DFT results

When LaZn3Si (110) [I4mm, #107] is calculated with r2SCAN, the surface energy is 1.22 J/m2.